First-principles data

Crystal  Space group  System  Functional  net magnetic moment μ [μB per atom]
tetragonal CoZr4N5  I4/m  ferromagnetic order  DFT-HSE06  0.23
tetragonal ZnCoTe2  P-4m2  -  HSE12s  0.00
monoclinic Mg2ZrMnN4  P2/m  -  AM05  0.37
Fe2NiB3  R32  on the lattice of Fe2RuB3  DFT-r2SCAN  0.44
monoclinic Ti2Si2O7  C2/m  -  r2SCAN+SOC  0.18
Co2PtMn  Pmmm  -  DFT-r2SCAN  0.00
triclinic C12H11Cl3CoN6  P-1  external pressure of 3 GPa  SCAN0  0.09
MnCu5As  P4/mmm  -  DFT-PBEsol  0.57